When In3GaZn2O8 (space group R-3m, rhombohedral) is calculated with HSE06@PBE, the calculated direct band gap is 3.006 eV.

When Al2CO (space group P-6m2, hexagonal) is calculated with PBEsol, the formation enthalpy is -1.2 eV/atom.